crystal; symmetry; case; method; remark; length of the most stretched Cu–Cu bond at 15.8% tensile strain [Å]; length of the most stretched Cu–Cu bond at 16.5% tensile strain [Å]; length of the most stretched Cu–Cu bond at 18% tensile strain [Å]; length of the most stretched Cu–Cu bond at 21% tensile strain [Å]; length of the most stretched Cu–Cu bond at 24% tensile strain [Å]; length of the most stretched Cu–Cu bond at 27% tensile strain [Å]
Cu (copper); No. 225; under uniaxial strain perpendicular to (111), in-plane lattice parameters fixed; r2SCAN meta-GGA; past the first instability in r2SCAN; 2.798; 2.812; 2.838; 2.891; 2.945; 2.999